r²SCAN run on a-InGaZnO4, O atom (neighbours Ga at 2.03 Å (which has 5 O), Zn at 2.06 Å (4 O), In at 2.09 Å (5 O), In at 2.32 Å (6 O); 2.78 Å from the defect) at an O vacancy holding one H (charge +1; as H on metal; the missing O was bonded to 1 In, 1 Ga and 2 Zn; nearest metals Ga at 1.9 Å, In at 2.3 Å, Zn at 2.6 Å, Zn at 3.1 Å and In at 3.6 Å) (remark: not checked against measurements; a learned potential made the glass; includes a lasting rearrangement of the glass; without the cell's charged background, about 0.2 eV higher per unit of positive charge; with the core hole its sign may differ) finished: initial-state O 1s binding energy relative to the average for oxygen in the defect-free film = 0.17 eV, initial-state oxygen 1s core-electron binding energy minus that of the same atom without the defect = 0.58 eV